DFT results

Q: What does rSCAN give for MoSeTe (Pm) (remark: doubtful: it includes the strain energy of another functional's geometry)?
A: The formation energy is -0.51 eV per atom.